First-principles data

crystal & symmetry & theory & heat of formation [eV/atom] & experiment \\
\hline
Cd2OS & I-42d & HSE06 & -0.86 & - \\
GeSiAs2 & P2/m & r2SCAN & -0.07 & - \\
V4WO9 & P-1 & r2SCAN+U & -2.36 & - \\
LaThSbS & R3m & r2SCAN & -1.74 & - \\
AgHg2GaTe4 & I-42m & HSE06+D3 & -0.25 & - \\
silica (SiO2) & I-42d & r2SCAN & -3.02 & SiO2 (alpha, P3121): formation enthalpy -910.94 kJ/mol (298 K) \\
Zr2Ti2Nb5Pb & P4/mmm & r2SCAN & -0.01 & - \\
Mg2GaWO(OH)5Se2 & Pm & r2SCAN+rVV10 & -1.60 & - \\
Al7Ta3N12 & P31m & PBEsol & -1.18 & - \\
K4AgPO4 & P21/m & r2SCAN & -1.86 & - \\
K8LiTe & R3m & r2SCAN & -0.35 & - \\
Zr7Al6C11 & R-3m & r2SCAN & -0.72 & - \\